{"compound": "H interstitial at the Al-terminated θ-CuAl2(001)–N-terminated WC-type TaN(0001) coincidence interphase boundary", "system": "Γ = 1/1.08 atoms/nm², 3:15 interface supercell, twisted by 15°, TaN lattice strained 0.1% and -3.7%", "method": "DFT (r2SCAN)", "remark": "not checked against measurements; an idealized interface, with no sites tried inside the TaN", "segregation energy for the energetically preferred site, interstitial solute in bulk CuAl2 as reference (negative = stable segregation) [eV]": -0.54}